Ni2 Pd1 Pt1 (Cm), neutral Pt vacancy, 36-atom cell, from the pure elements / DFT-r2SCAN / formation enthalpy: 1.6 eV
Hf1 Mo2 (Fd-3m), neutral Mo vacancy, 24-atom cell, Hf-rich / DFT-PBEsol / formation enthalpy: 3.2 eV
La3CrAlS7 (P63), neutral O interstitial, 24-atom cell, from the pure elements / DFT-r2SCAN (remark: doubtful: the cells may differ in a second way, such as a distortion that only some of them made, so their differences needn't come from the stated change) / formation enthalpy: -0.9 eV
Hf4 S5 Te3 (Pm), neutral S vacancy (site 1 of 5), 24-atom cell, from the pure elements / HSE06+D3(BJ) (remark: doubtful: it includes the strain energy of another functional's geometry) / formation enthalpy: 4.9 eV
Al8 Hf3 Sc1 (P3m1), neutral Al vacancy (site 3 of 4), 36-atom cell, from the pure elements / TM (remark: doubtful: it includes the strain energy of another functional's geometry) / formation enthalpy: 2.2 eV
Mo2 Pt1 Ti3 (P4/mmm), neutral H at an interstitial site, 24-atom cell, from the pure elements / DFT-r2SCAN / formation enthalpy: -0.4 eV
Cu4 K2 Se9 Y4 (C2/m), neutral Cu vacancy (5-fold site), 38-atom cell, from the pure elements / DFT-r2SCAN / formation enthalpy: 0.4 eV
Mo2 Ni1 Ru1 Si2 (R3m), neutral Si vacancy (10-fold site), 24-atom cell, from the pure elements / DFT-r2SCAN / formation enthalpy: 2.7 eV
At2 Cd1, neutral At vacancy in a sheet, 36-atom cell, At-rich / DFT-r2SCAN / formation enthalpy: 2.6 eV
NbRuIr2 (P4/mmm), neutral Ir vacancy, 32-atom cell, from the pure elements / DFT-r2SCAN / formation enthalpy: 3.5 eV
Y4AlSe2 (P21/m), neutral Y vacancy (next to 2 Al and 2 Se), 28-atom cell, from the pure elements / DFT-r2SCAN / formation enthalpy: 2.5 eV
CaMg5Se6 (C2/m), neutral Ca-on-Mg antisite (site 2 of 3), 36-atom cell, from the pure elements / DFT-r2SCAN / formation enthalpy: -1.6 eV
Ir1 Mg2 Si2 (P4/mbm), neutral Ir vacancy, 40-atom cell, from the pure elements / DFT-r2SCAN / formation enthalpy: 4.3 eV
S2 Se2 Ta1 W1 (P3m1), neutral S on the Se site (next to 3 W), 24-atom cell, from the pure elements / rev-vdW-DF2 / formation enthalpy: -0.6 eV
As1 Hf2 Si1 Te2, neutral Si vacancy in a sheet, 54-atom cell, from the pure elements / DFT-r2SCAN / formation enthalpy: 0.8 eV
Ag1 Al3 Ni2 (P3m1), neutral Al vacancy (site 2 of 3), 24-atom cell, from the pure elements / optB86b-vdW (remark: doubtful: it includes the strain energy of another functional's geometry) / formation enthalpy: 1.7 eV